Calculated properties

We ran r2SCAN on HSE06 geometries on a lanthanum-on-hafnium substitution in monoclinic hafnium oxide (charge +2, spin 3/2, about C1 symmetry, nucleus: La with 7 O at 2.34 to 2.42 Å, part of the defect, 4.31 Å from the atom with the most spin) (remark: a lower, rearranged state exists) and found that its spin-up minus spin-down electron count in the atom's Voronoi cell is 0.043 electrons. When C on Si's site next to S on Si's site in diamond cubic Si [Fd-3m] (charge +1, spin 1/2, about C3v symmetry, nucleus: Si with 4 Si at 2.36 Å, 7.19 Å from the atom with the most spin, mean of 3 alike) is calculated with DD-PBE0 on HSE06 geometries (remark: sensitive to the k-mesh), the spin-up minus spin-down electron count in the atom's Voronoi cell is 0.007 electrons. When a nitrogen-on-oxygen substitution adjacent to a nitrogen-on-oxygen substitution in alpha-quartz silica (charge -1, spin 1/2, about C1 symmetry, nucleus: Si with 3 O at 1.63 Å and 1 N at 1.67 Å, 1.67 Å from the atom with the most spin) is calculated with r2SCAN on HSE06 geometries (remark: HSE06, which gave the structure, may spread the hole too far), the spin-up minus spin-down electron count in the atom's Voronoi cell is 0.012 electrons. When a nitrogen interstitial defect adjacent to a nitrogen interstitial defect in 4H-silicon carbide (4H polytype, charge +1, spin 1/2, about C1 symmetry, nucleus: Si with 4 C at 1.85 to 1.90 Å, 2.78 Å from the atom with the most spin) is calculated with r2SCAN on HSE06 geometries (remark: this charge is never the stable one), the spin-up minus spin-down electron count in the atom's Voronoi cell is 0.064 electrons. We ran HSE on an arsenic-on-silicon substitution in β-silicon nitride (charge 0, spin 1/2, about Cs symmetry, nucleus: Si with 4 N at 1.73 Å, 3.13 Å from the atom with the most spin) (remark: this charge is never the stable one) and found that its spin-up minus spin-down electron count in the atom's Voronoi cell is 0.008 electrons, its PAW-sphere s spin population of the atom is 0.002 electrons, its p-orbital spin population in the atom's PAW sphere is 0.003 electrons and its Nd↑ − Nd↓ in the atom's PAW sphere is 0.002 electrons.